Relaxed structures from a DFT study of N on O's site in amorphous In-Ga-Zn oxide (In:Ga:Zn = 2:2:1)

They can include metastable forms and reference structures, such as a clean host or a free molecule. Learned potentials proposed many of the starting structures, and made any amorphous part.

A periodic cell (Ga28In28NO97Zn14, charge +1), relaxed in r2SCAN:
168
Lattice="12.9176 0 0 0 12.9176 0 0 0 12.9176" pbc="T T T"
Ga 8.564 11.587 0.234
O 0.86 11.462 0.348
In 1.11 0.671 0.396
Ga 9.089 3.486 0.364
Ga 1.38 6.789 0.387
O 3.832 3.81 0.514
In 4.384 5.882 0.59
In 9.095 6.567 0.665
O 1.908 8.537 0.717
O 10.54 2.35 0.946
Ga 11.801 11.141 0.909
O 11.923 0.15 1.047
In 12.048 3.952 1.019
O 7.695 0.047 1.073
O 0.818 2.762 1.108
O 12.593 6.126 1.197
O 9.939 10.816 1.178
Ga 3.773 9.413 1.265
O 7.618 2.823 1.433
O 10.074 4.829 1.411
O 4.792 11.177 1.413
O 4.87 7.846 1.462
Ga 6.671 8.035 1.602
Zn 4.217 0.231 1.684
O 2.377 5.825 1.725
O 2.41 0.742 2.029
In 2.51 3.647 2.109
O 7.519 6.45 2.229
O 10.174 7.715 2.209
Zn 1.132 9.39 2.325
Zn 9.354 9.442 2.379
O 12.407 10.338 2.485
O 7.387 9.42 2.56
In 6.911 4.336 2.696
O 5.017 5.167 2.7
Ga 11.764 6.985 2.732
In 11.41 1.174 2.813
O 2.907 9.881 2.802
In 7.549 1.124 2.865
In 6.176 11.128 2.955
O 5.534 0.41 3.085
O 11.592 3.204 3.242
Zn 10.171 4.552 3.342
O 9.52 0.852 3.546
O 0.309 7.863 3.552
Ga 2.15 1.111 3.805
In 1.769 6.393 3.794
O 3.327 2.58 3.856
O 1.394 4.383 3.932
O 9.915 10.523 3.954
O 8.458 4.779 4.131
O 11.487 5.77 4.118
Zn 8.134 6.831 4.056
O 6.815 2.689 4.176
Ga 4.851 6.24 4.2
O 3.476 7.43 4.226
Ga 11.824 10.692 4.155
O 7.562 12.027 4.252
O 0.5 1.715 4.505
Zn 5.101 1.685 4.455
Ga 9.386 12.242 4.521
O 11.83 12.524 4.52
Ga 12.826 3.546 4.575
O 6.282 7.29 4.681
In 3.516 9.504 4.74
O 5.287 10.508 4.742
O 2.515 12.507 4.737
O 9.323 7.475 5.339
O 1.634 9.809 5.499
O 4.471 5.101 5.649
O 11.708 9.608 5.618
Zn 3.291 3.483 5.705
In 9.468 9.436 5.734
In 8.115 3.473 5.76
Ga 0.044 0.362 5.925
Zn 10.54 6.005 5.854
In 0.272 8.22 5.986
O 1.534 6.522 6.088
In 6.519 11.492 6.119
N 1.867 12.602 6.051
O 4.432 1.849 6.242
O 12.052 4.041 6.219
Ga 6.179 8.056 6.343
O 9.453 11.761 6.296
O 9.537 2.091 6.424
O 6.924 0.605 6.536
O 7.37 9.472 6.636
O 9.282 4.889 6.934
O 4.449 8.633 6.869
O 6.498 3.676 7.138
Ga 1.423 10.823 7.074
Ga 5.434 5.189 7.234
O 11.818 6.876 7.229
O 12.208 1.427 7.272
Ga 10.989 2.86 7.279
O 2.158 3.664 7.261
O 6.753 6.537 7.333
In 3.386 0.336 7.414
In 0.57 5.111 7.432
O 12.736 11.745 7.434
Ga 5.967 1.939 7.504
In 8.821 0.441 7.605
Zn 10.944 11.171 7.572
In 2.995 7.268 7.652
O 5.168 11.602 7.729
O 10.033 9.484 7.793
O 1.264 8.87 7.86
Ga 8.252 5.74 8.213
Ga 10.694 7.821 8.341
O 2.57 11.392 8.432
O 4.412 5.93 8.54
In 8.063 9.332 8.715
O 4.748 1.303 8.786
O 9.017 7.296 8.809
O 7.811 11.486 8.755
O 1.863 1.077 8.929
O 7.539 1.557 8.87
O 1.599 6.265 8.939
In 4.178 10.153 8.871
O 10.421 12.593 8.905
Ga 1.964 2.94 8.972
O 10.452 3.155 9.043
In 12.507 0.314 9.095
O 0.265 3.784 9.145
In 6.124 12.742 9.368
O 7.711 4.697 9.642
In 0.681 7.963 9.701
O 3.709 8.323 9.716
Zn 8.586 2.916 9.789
O 11.603 8.375 9.837
Zn 5.246 7.037 10.006
O 6.481 8.747 10.013
Zn 9.068 11.813 10.188
Ga 2.462 12.684 10.248
Ga 11.832 3.304 10.286
O 2.844 3.649 10.421
O 4.182 11.791 10.428
O 0.713 12.009 10.424
Zn 2.225 5.438 10.667
O 9.048 9.66 10.73
O 12.109 1.539 10.837
O 1.566 9.343 10.924
O 6.887 12.671 11.239
Ga 6.818 4.713 11.299
Ga 10.648 8.951 11.349
O 6.009 3.041 11.46
O 0.627 6.544 11.516
Ga 3.086 8.513 11.541
O 5.574 6.003 11.619
Ga 7.427 9.074 11.589
O 2.452 0.939 11.73
O 8.884 2.308 11.725
Ga 0.596 10.669 11.66
In 3.966 2.487 11.819
O 11.536 4.228 11.835
Zn 11.749 6.128 11.924
O 9.711 12.269 11.871
O 3.034 6.704 12.037
O 10.361 7.344 12.124
In 10.646 1.093 12.238
O 11.818 10.1 12.18
In 5.289 11.6 12.283
O 4.189 9.669 12.365
In 6.975 1.464 12.474
O 8.16 4.92 12.549
O 7.123 10.507 12.683
O 4.955 0.821 12.899
O 7.574 7.855 12.902

A periodic cell (Ga28In28NO97Zn14, charge +1), relaxed in HSE06:
168
Lattice="12.9176 0 0 0 12.9176 0 0 0 12.9176" pbc="T T T"
O 4.917 0.859 0.007
O 7.647 7.905 0.024
Ga 8.545 11.615 0.217
Ga 9.058 3.488 0.349
O 0.833 11.528 0.299
Ga 1.367 6.76 0.39
In 1.072 0.716 0.477
O 3.812 3.849 0.556
In 4.388 5.899 0.623
In 9.118 6.563 0.645
O 1.895 8.53 0.632
O 10.505 2.349 0.922
Ga 11.79 11.166 0.889
O 7.699 0.11 1.018
In 12.012 3.937 1.012
O 11.898 0.174 1.054
O 0.787 2.79 1.164
O 12.585 6.093 1.171
O 9.926 10.843 1.158
Ga 3.855 9.439 1.297
O 7.598 2.871 1.436
O 10.065 4.819 1.399
O 4.819 11.187 1.446
O 4.909 7.853 1.454
Ga 6.707 8.024 1.617
Zn 4.225 0.254 1.716
O 2.361 5.841 1.739
O 2.412 0.768 2.046
In 2.477 3.695 2.121
O 7.548 6.433 2.213
O 10.185 7.719 2.174
Zn 1.14 9.379 2.285
Zn 9.348 9.449 2.348
O 12.423 10.366 2.453
O 7.373 9.432 2.568
In 6.917 4.353 2.719
O 5.038 5.162 2.706
Ga 11.757 6.969 2.702
In 11.318 1.147 2.81
In 7.52 1.171 2.802
O 2.921 9.806 2.803
In 6.144 11.112 3.03
O 5.564 0.412 3.101
O 11.517 3.152 3.26
Zn 10.144 4.547 3.324
O 9.434 0.77 3.517
O 0.299 7.861 3.48
Ga 2.125 1.196 3.798
In 1.716 6.392 3.802
O 3.326 2.638 3.852
O 1.341 4.397 3.912
O 9.915 10.502 3.945
O 11.495 5.737 4.079
Zn 8.146 6.816 4.057
O 3.462 7.35 4.146
Ga 11.816 10.715 4.119
O 6.824 2.68 4.189
O 8.449 4.767 4.152
Ga 4.85 6.199 4.222
O 7.494 11.899 4.376
Zn 5.087 1.705 4.451
O 0.497 1.774 4.513
Ga 9.289 12.181 4.514
O 11.854 12.553 4.452
Ga 12.767 3.574 4.551
O 6.298 7.243 4.651
In 3.522 9.362 4.749
O 2.538 12.623 4.733
O 5.187 10.516 4.773
O 9.383 7.471 5.289
O 1.649 9.806 5.462
O 11.737 9.634 5.593
Zn 3.297 3.508 5.719
O 4.491 5.094 5.691
In 9.496 9.415 5.732
In 8.098 3.485 5.783
Zn 10.565 5.999 5.846
Ga 0.018 0.405 5.87
In 0.292 8.262 6.039
N 1.841 12.678 5.987
O 1.508 6.543 6.071
O 4.422 1.864 6.249
O 12.031 4.058 6.219
In 6.422 11.334 6.209
Ga 6.201 7.97 6.329
O 9.531 11.76 6.275
O 9.49 2.075 6.436
O 7.406 9.377 6.618
O 6.842 0.409 6.674
O 4.434 8.45 6.684
O 9.294 4.874 6.936
Ga 1.484 10.908 6.95
O 12.194 1.449 7.24
O 6.479 3.614 7.154
O 11.829 6.894 7.221
Ga 10.953 2.868 7.259
O 2.148 3.685 7.273
Ga 5.445 5.156 7.285
O 6.787 6.466 7.304
In 3.238 0.486 7.419
In 0.561 5.136 7.41
O 12.791 11.77 7.388
Ga 5.959 1.869 7.507
Zn 11.016 11.142 7.504
In 8.843 0.374 7.597
In 3.027 7.266 7.672
O 10.055 9.475 7.78
O 1.333 8.865 7.859
O 5.468 11.126 8.06
Ga 8.278 5.731 8.224
O 2.686 11.455 8.223
Ga 10.705 7.824 8.345
O 4.449 5.949 8.578
O 4.771 1.119 8.738
In 8.046 9.331 8.706
O 7.572 1.522 8.848
O 9.033 7.293 8.794
O 8.017 11.471 8.777
O 1.611 6.27 8.917
O 10.519 12.57 8.857
In 12.524 0.334 9.043
O 1.857 1.163 8.981
Ga 1.944 3.031 9.004
O 10.442 3.17 9.025
O 0.247 3.835 9.148
In 4.002 10.217 9.143
In 6.262 12.643 9.288
O 7.697 4.692 9.636
In 0.725 7.983 9.684
Zn 8.574 2.91 9.765
O 3.676 8.317 9.809
O 11.643 8.354 9.827
Zn 5.246 7.079 10.078
O 6.565 8.679 10.057
Zn 9.333 11.68 10.156
Ga 11.816 3.306 10.263
O 2.876 3.69 10.426
O 0.738 12.055 10.367
Ga 2.416 12.867 10.388
O 3.944 11.817 10.579
Zn 2.271 5.488 10.657
O 9.111 9.64 10.734
O 12.068 1.54 10.795
O 1.563 9.403 10.893
O 6.729 12.678 11.226
Ga 6.819 4.728 11.302
Ga 10.698 8.919 11.346
O 5.986 3.067 11.472
O 0.65 6.575 11.498
Ga 7.482 9.088 11.603
Ga 0.584 10.731 11.615
O 8.846 2.313 11.715
O 5.587 6.008 11.676
Ga 2.981 8.523 11.688
O 2.357 1.118 11.814
O 11.553 4.209 11.826
In 3.956 2.553 11.882
Zn 11.785 6.102 11.898
O 9.673 12.32 11.86
O 3.041 6.686 12.074
O 10.407 7.327 12.123
O 11.813 10.149 12.139
In 10.621 1.124 12.207
In 5.24 11.624 12.301
In 6.938 1.457 12.412
O 4.177 9.679 12.392
O 8.193 4.936 12.51
O 7.121 10.54 12.645

A periodic cell (Ga28In28O98Zn14), relaxed in r2SCAN:
168
Lattice="12.9176 0 0 0 12.9176 0 0 0 12.9176" pbc="T T T"
O 4.853 0.825 0.119
Ga 8.515 11.55 0.242
O 0.903 11.482 0.29
Ga 9.105 3.459 0.351
Ga 1.316 6.74 0.464
In 1.115 0.639 0.602
O 3.808 3.816 0.589
In 4.38 5.883 0.633
In 9.204 6.562 0.573
O 1.872 8.475 0.846
Ga 11.793 11.132 0.93
O 10.556 2.341 0.959
In 12.05 3.987 0.998
O 11.924 0.123 1.131
O 7.631 12.902 1.121
O 0.821 2.724 1.216
O 9.914 10.793 1.179
Ga 3.719 9.348 1.313
O 7.632 2.789 1.447
O 10.063 4.826 1.391
O 12.683 6.026 1.434
O 4.9 7.833 1.462
O 4.734 11.151 1.461
Ga 6.708 8.004 1.556
Zn 4.124 0.182 1.819
O 2.417 5.825 1.791
In 2.475 3.689 2.184
O 7.537 6.404 2.161
O 10.223 7.695 2.169
O 2.29 0.493 2.369
Zn 1.139 9.348 2.429
Zn 9.357 9.403 2.387
O 12.431 10.326 2.488
O 7.38 9.385 2.56
In 6.926 4.312 2.689
O 5.031 5.12 2.744
Ga 11.755 6.93 2.8
In 7.548 1.075 2.907
In 11.459 1.217 2.901
O 2.929 9.819 2.903
In 6.153 11.089 2.966
O 5.508 0.395 3.151
O 11.499 3.267 3.213
Zn 10.086 4.576 3.307
O 9.536 0.791 3.543
O 0.271 7.847 3.661
In 1.75 6.37 3.846
O 3.279 2.59 3.923
Ga 2.017 1.21 4.044
O 1.361 4.377 4
Zn 8.078 6.839 3.982
O 9.94 10.459 3.96
O 6.831 2.657 4.194
O 8.416 4.776 4.165
O 11.504 5.67 4.165
Ga 4.865 6.179 4.245
O 3.48 7.352 4.242
Ga 11.836 10.691 4.15
O 7.568 11.965 4.243
O 0.267 1.815 4.441
Zn 5.084 1.743 4.452
Ga 9.388 12.176 4.51
O 11.875 12.507 4.505
Ga 12.657 3.75 4.579
O 6.271 7.276 4.681
In 3.566 9.375 4.841
O 5.224 10.572 4.779
O 9.364 7.454 5.148
O 1.651 9.81 5.507
O 1.939 0.261 5.655
O 4.509 5.066 5.713
O 11.774 9.716 5.68
In 8.14 3.434 5.786
Zn 3.226 3.539 5.782
In 9.549 9.342 5.766
Ga 0.028 0.383 5.886
Zn 10.466 5.99 5.858
In 0.26 8.173 5.934
In 6.574 11.394 6.135
O 1.533 6.479 6.181
O 4.428 1.848 6.253
O 12.014 4.064 6.32
O 9.521 11.718 6.282
O 9.559 2.03 6.433
Ga 6.227 7.978 6.378
O 6.962 0.498 6.562
O 7.432 9.386 6.623
O 4.46 8.509 6.827
O 11.736 7.024 6.939
O 9.288 4.838 6.969
O 6.522 3.576 7.158
Ga 1.367 10.513 7.205
In 3.299 0.41 7.336
O 12.248 1.401 7.28
Ga 10.997 2.819 7.3
O 2.12 3.721 7.318
Ga 5.51 5.117 7.284
O 6.836 6.456 7.31
O 0.015 11.788 7.264
Ga 6 1.832 7.495
Zn 11.117 11.024 7.471
In 8.914 0.341 7.628
In 0.335 5.232 7.701
In 3.03 7.135 7.676
O 10.103 9.384 7.781
O 1.222 8.783 7.933
O 5.543 11.291 7.942
O 2.824 11.353 7.864
Ga 8.317 5.713 8.277
Ga 10.859 7.642 8.503
O 4.526 5.894 8.59
O 4.806 1.105 8.727
In 8.173 9.3 8.713
O 9.073 7.269 8.849
O 8.059 11.474 8.83
O 10.63 12.436 8.836
O 1.946 1.056 8.942
O 7.608 1.475 8.872
In 4.184 10.146 8.895
Ga 2.003 2.968 8.988
O 1.746 6.213 9.044
In 12.601 0.271 9.068
O 10.446 2.998 9.071
O 0.278 3.63 9.211
O 11.887 6.205 9.319
In 6.305 12.655 9.364
O 7.706 4.633 9.653
O 3.767 8.323 9.726
Zn 8.586 2.849 9.832
In 0.55 7.758 9.8
O 11.677 8.831 9.774
Zn 5.315 7.035 10.035
O 6.568 8.696 10.008
Zn 9.44 11.626 10.167
Ga 11.829 3.154 10.306
O 0.862 11.868 10.26
Ga 2.473 12.804 10.412
O 2.9 3.612 10.459
O 3.99 11.726 10.456
Zn 2.253 5.388 10.792
O 9.108 9.645 10.789
O 12.116 1.387 10.859
O 1.488 9.178 10.989
Ga 6.821 4.683 11.319
Zn 11.648 5.927 11.254
O 6.677 12.681 11.324
Ga 10.737 8.94 11.358
O 5.992 3.022 11.528
Ga 3.092 8.475 11.51
Ga 7.47 9.082 11.58
Ga 0.622 10.636 11.623
O 5.6 5.99 11.663
O 0.625 6.332 11.672
O 8.849 2.245 11.763
O 11.469 4.091 11.834
O 2.362 1.017 11.861
In 3.954 2.494 11.922
O 9.62 12.298 11.887
O 10.535 7.279 12.048
O 3.058 6.71 12.085
O 11.824 10.176 12.204
In 10.651 1.055 12.297
In 5.175 11.578 12.325
O 4.104 9.659 12.414
O 8.205 4.9 12.513
In 6.925 1.434 12.554
O 7.066 10.485 12.677
O 7.677 7.868 12.895
